Calculated properties

Within r2SCAN meta-GGA, Sr6Rh2Sn (space group Immm) is found to have a plasma frequency ωp of 1.64 eV, a root mean square (RMS) electron velocity on the Fermi surface of 3.32 ×10⁵ m/s, a ρ0 × λ of 69.2 ×10⁻¹⁶ Ω m², a plasma frequency along the direction where it is lowest of 1.09 eV, an ωp,max of 2.30 eV and a resistivity × MFP along the best axis of 39.7 ×10⁻¹⁶ Ω m².
AgVO(AsO4) (space group C2/c) was studied in r2SCAN+U, where its max. atomic-sphere spin moment ms equals 0.84 μ_B and its ΔE (lowest non-altermagnetic order minus lowest altermagnetic order) equals -9.0 meV per magnetic atom.
monoclinic GaTl3K2Br6 (space group No. 12) was studied in r2SCAN+rVV10, where its hole eff. mass (c direction) equals 0.43 m_e, its hole effective mass along the b axis equals 0.49 m_e and its mh* (⊥ bc plane) equals 27 m_e.
rhombohedral PuLa6O12 (space group No. 148) was studied in r2SCAN+U, where its magnetization equals 0.074 T.
CaLa2N (space group R-3m) was studied in r2SCAN+rVV10, where its width of the hyperbolic frequency range equals 0.00 eV and its avg. Im ε_inter for λ from 800 to 2500 nm equals 29.
monoclinic Sn4AsTe2S (space group No. 10) was studied in r2SCAN+rVV10, where its density of states at the Fermi energy including spin-orbit interaction equals 0.34 per eV per atom.
Within r2SCAN+rVV10, CuC3N3H4Br (space group P-1) is found to have a bulk modulus B of 25 GPa.
Within r2SCAN shifted to the HSE06 gap, Yb6NpO12 (space group R-3) is found to have a refractive index at 589 nm (E ⊥ c) of 2.09 and a real part of the refractive index for E ∥ c at 589 nm of 2.03.
Within r2SCAN meta-GGA, orthorhombic Ga5Ni2Ca (space group No. 71) is found to have a real permittivity ε′ at 633 nm of -7.1 and an optical dielectric constant (imaginary part, 633 nm) of 21.
Within r2SCAN meta-GGA, orthorhombic CoVZr (space group No. 74) is found to have a volume-normalized absorption cross section of a small nanosphere in water (400–700 nm) of 11 μm²/μm³ and a volume-normalized absorption cross section of a small nanosphere in water (700–1350 nm) of 3.2 μm²/μm³.
tetragonal Ga2Th (space group No. 141) was studied in r2SCAN meta-GGA, where its nearest-neighbour Ga–Ga distance equals 2.44 Å and its minimum Th–Ga interatomic distance equals 3.24 Å.
claudetite II (As2O3) was studied in GW (G₀W₀@r2SCAN), where its calculated energy band gap equals 5.5 eV. Experimentally, it has a band gap of 4.0 eV (monoclinic).
monoclinic C4H10Co2Cs2O12P4 (space group No. 14) was studied in r2SCAN+rVV10 shifted to the HSE06 gap, where its direct absorption edge (α = 1 μm⁻¹) equals 5.34 eV, its calculated energy difference ΔE (absorption onset minus band gap) equals 0.02 eV, its direct absorption edge (α = 10 μm⁻¹) equals 6.99 eV, its direct optical absorption coefficient α at λ = 589 nm equals 0.00 per μm and its ideal solar cell efficiency for a 0.5 μm thick absorber with direct absorption only equals 0.0 %.
tetragonal Cu2SrSb2 (space group No. 129) was studied in r2SCAN meta-GGA, where its density of states at the Fermi energy including spin-orbit interaction equals 0.30 per eV per atom.
Within r2SCAN shifted to the HSE06 gap, rhombohedral HfBa4O6 (space group No. 167) is found to have a refractive index at 589 nm (E ⊥ c) of 1.99 and a real part of the refractive index for E ∥ c at 589 nm of 2.02.
Within r2SCAN+U, BaMoOF4 (space group Pbcm) is found to have a net magnetization of 0.3 μB per atom.
Within r2SCAN meta-GGA, monoclinic Pd3NiTi2ZrAs4 (space group No. 6) is found to have a formation energy per atom of -0.8 eV atom⁻¹.
CaPdIn (space group Pnma) was studied in r2SCAN meta-GGA, where its density of states at the Fermi level equals 0.44 per eV per atom.
TiTa3Mn2 (space group P4/mmm) was studied in r2SCAN meta-GGA (remark: metallic, and in good metals electrons carry most of the heat), where its B/G equals 2.08, its compressional wave velocity equals 5.19 km/s, its speed of sound (transverse waves) equals 2.81 km/s, its average sound velocity equals 3.13 km/s, its characteristic Debye temperature Θ equals 377 K and its amorphous limit of the lattice thermal conductivity equals 0.98 W/m-K.
Within r2SCAN meta-GGA, hexagonal Al6NiSi2 (space group No. 189) is found to have an intensity reflection coefficient at 450 nm of 70 %, an intensity reflection coefficient at 550 nm of 67 %, an intensity reflection coefficient at 633 nm of 66 % and an intensity reflection coefficient at 650 nm of 66 %.
rhombohedral Pt6PdCa3B2 (space group No. 166) was studied in r2SCAN meta-GGA, where its minimum Pt–B interatomic distance equals 2.17 Å, its minimum Pd–Pt interatomic distance equals 2.78 Å, its minimum Ca–Pt interatomic distance equals 3.13 Å and its minimum Ca–Pd interatomic distance equals 3.22 Å.
Within r2SCAN meta-GGA, tetragonal Ni4MgSr2Ge3 (space group No. 115) is found to have a rigidity modulus of 34.4 GPa, an E-modulus of 91.2 GPa, a Poisson's ratio σ of 0.33, a mass density of 6.12 g cm⁻³, a hydrostatic bulk modulus of 88.2 GPa and an elastic anisotropy (universal index) of 0.50.
Within r2SCAN+U shifted to the HSE06 gap, orthorhombic MnNiLiO4 (space group No. 74) is found to have a calculated energy difference ΔE (absorption onset minus band gap) of 0.40 eV, a direct absorption edge (α = 10 μm⁻¹) of 2.51 eV, a direct optical absorption coefficient α at λ = 589 nm of 0.00 per μm and an ideal solar cell efficiency for a 0.5 μm thick absorber with direct absorption only of 11.3 %.
SrNi2TeO6 (space group R3) was studied in r2SCAN+U, where its average volume per atom equals 12 Å³/atom.
orthorhombic C5H6N2O2 (space group No. 72) was studied in r2SCAN+rVV10, where its electron DOS mass mde equals 8.3 m_e, its effective density of states at the conduction band edge at 300 K equals 6e+20 cm⁻³, its energy separation to the next conduction band equals 0.00 eV, its hole effective mass mh* equals 8.5 m_e, its hole DOS effective mass equals 9.5 m_e and its Nv at 300 K equals 7.4e+20 cm⁻³.
La3Zn11 (space group Immm) was studied in r2SCAN meta-GGA, where its L* equals 84, its color coordinate a* equals 0.00, its CIE 1976 b* coordinate equals 0.00 and its chroma C* equals 0.00.
Within r2SCAN meta-GGA, PrPO4 (space group P21/c) is found to have an electron DOS mass mde of 2.0 m_e, an effective density of states at the conduction band edge at 300 K of 7.3e+19 cm⁻³, an energy separation to the next conduction band of 0.00 eV, a hole effective mass mh* of 4.5 m_e, a hole DOS effective mass of 4.7 m_e and a Nv at 300 K of 2.6e+20 cm⁻³.
RbCaHgBr5 (space group C2/c) was studied in r2SCAN+rVV10, where its calculated energy band gap equals 2.8 eV.
Within r2SCAN meta-GGA, tetragonal Zn4La2GeSi3 (space group No. 115) (remark: metallic, and in good metals electrons carry most of the heat) is found to have a B/G of 2.01, a compressional wave velocity of 4.80 km/s, a speed of sound (transverse waves) of 2.62 km/s, an average sound velocity of 2.93 km/s, a characteristic Debye temperature Θ of 326 K and an amorphous limit of the lattice thermal conductivity of 0.78 W/m-K.
tetragonal InZnAu14 (space group No. 123) was studied in r2SCAN meta-GGA, where its avg. Im ε_inter for λ from 800 to 2500 nm equals 19.
Zr3MnIr2 (space group P4/mmm) was studied in r2SCAN meta-GGA (remark: With all its spins parallel, the crystal lies 17 meV per spin above this order in r2SCAN, which is far more than in the model. So its spins don't follow the model, and none of these values can be relied on), where its magnetic transition temperature from mean-field theory (MFT) equals 1330 K, its Weiss temperature equals 1290 K and its energy width of the spin-wave spectrum equals 418 meV.
C10H6CuN6O8 (space group P-1) was studied in r2SCAN+rVV10, where its elastic stiffness C11 equals 25.1 GPa, its elastic stiffness C12 equals 14.6 GPa, its elastic stiffness C13 equals 14.5 GPa, its elastic stiffness C22 equals 56.0 GPa, its elastic stiffness C23 equals 10.8 GPa and its elastic stiffness C33 equals 45.5 GPa.